Simulation summary

With HSE, we obtain for Cd replacing Si (Cd_{Si}) in 4H-silicon carbide (4H polytype, charge +1, spin 3/2, on the hexagonal site of Si, about C3v symmetry, nucleus: Si with 4 C at 1.86 to 1.88 Å, 1.86 Å from the atom with the most spin, mean of 3 alike, the lower in isotropic coupling's size of 2 such) (remark: the isotropic part lacks core polarization) an isotropic hyperfine constant a(²⁹Si) of 7.08 MHz and a b(²⁹Si) (A∥ = a + 2b) of -0.24 MHz.